DFT results

* ZnSr2N2 [I4/mmm, #139], (110) face: r²SCAN γ_surf 0.59 J/m²
* Zr2BiO2 [I4/mmm, #139], (001) face: r²SCAN γ_surf 0.89 J/m²
* Sc3ZrN3 [C2/m], (001) surface: r²SCAN γ_surf 1.93 J/m²
* GaLa2P [Cmcm, #63], (101) face: r²SCAN γ_surf 0.78 J/m²